When Cs2GeP2 [Ibam] is calculated with r2SCAN+SOC, the formation energy is -0.52 eV/atom. When MgS3Zn2 [P3m1] is calculated with LDA, the formation energy is -1.09 eV/atom. When ordered In0.75Ga0.25Sb [Pm] is calculated with r2SCAN, the formation energy is -0.22 eV/atom. When Pt4Sn [I4/m] is calculated with vdW-DF-cx, the formation energy is -0.18 eV/atom.